Computed values

Q: What does LDA give for CdBiI (P21/m) (remark: without LO-TO splitting)?
A: The highest zone-center phonon is 167 cm-1.

Q: What does EAM (force field) give for Au4CoCuNi2 (P4mm, No. 99) (remark: without LO-TO splitting)?
A: The highest zone-center phonon is 209 cm-1.

Task: estimate the GFN1-xTB (tight binding) result for Mo3S2Se3Te (Cm, No. 8) (remark: doubtful: it relaxed to a cell whose proportions differ from the given one's by over 8%; without LO-TO splitting).
Answer: highest zone-center phonon 348 cm-1

Q: What does PET-MAD-S 1.6+D3(BJ) (machine-learned potential) give for ordered Ga0.75Al0.25Se0.625S0.375 (P3m1, No. 156) (remark: without LO-TO splitting)?
A: The highest zone-center phonon is 422 cm-1.

Task: estimate the r2SCAN result for B2 AuTi (Pm-3m, No. 221) (remark: without LO-TO splitting).
Answer: highest zone-center phonon 147 cm-1

Task: estimate the HSE06 result for Ta2W5 (R-3m, No. 166) (remark: without LO-TO splitting).
Answer: highest zone-center phonon 211 cm-1

Q: What does BEEF-vdW give for RhTa (P21/m, No. 11) (remark: without LO-TO splitting)?
A: The highest zone-center phonon is 203 cm-1.

Task: estimate the r2SCAN+D3(BJ) result for C2N2S3 (Pnma, No. 62) (remark: without LO-TO splitting).
Answer: highest zone-center phonon 2201 cm-1

Q: What does MACE-MPA-0 (machine-learned potential) give for O9Pb2SnTi3 (P4/mmm, No. 123) (remark: without LO-TO splitting)?
A: The highest zone-center phonon is 675 cm-1.

Q: What does SevenNet-l3i5 (machine-learned potential) give for Au12In3Sn (P4/mmm) (remark: without LO-TO splitting)?
A: The highest zone-center phonon is 119 cm-1.

Task: estimate the PET-OMat-S (machine-learned potential) result for Hf3Nb (Cmcm, No. 63) (remark: without LO-TO splitting).
Answer: highest zone-center phonon 164 cm-1

Q: What does r2SCAN+D3(BJ) give for C18H14O2Se2 (P-1, No. 2) (at 4 GPa) (remark: without LO-TO splitting)?
A: The highest zone-center phonon is 3220 cm-1.